DFT results

Formula, Symmetry, Method, Formation energy [eV/atom], experiment
KNbAs2, C2/c, r2SCAN, -0.39, -
TiRu2P3, Pmn21, r2SCAN+rVV10, -0.84, -
LiMgCo2Mn4S8, P-42m, r2SCAN, -1.02, -
Nb2V4InSn, Amm2, r2SCAN, -0.15, -
cubic LaAlO3, Pm-3m, r2SCAN, -3.61, "LaAlO3 (perovskite, R-3c): formation enthalpy -1801.6 kJ/mol (298 K)"
Ra5Pb2Te4, R-3m, r2SCAN, -1.58, -
Li2AgSiO4, C2/c, r2SCAN, -2.06, -
Fe4Co4Si3, I-4m2, r2SCAN, -0.29, -
PbS (lead sulphide), P6_3/mmc, r2SCAN+rVV10, -0.60, "PbS (galena, Fm-3m): formation enthalpy -98.3 kJ/mol (298.15 K)"
Fe4C, P6_122, r2SCAN, 0.15, -
Bi2IrSe5, P21/m, HSE06+D3, -0.42, -
Ag3VO4 (silver orthovanadate), C2, r2SCAN, -1.22, -
NaReSiO6, P-1, r2SCAN, -2.30, -
RhIn2, Fm-3m, r2SCAN, -0.40, -
TaMnSi2, Pbam, r2SCAN, -0.46, -
NbBO4, I4_1/amd, r2SCAN, -2.80, -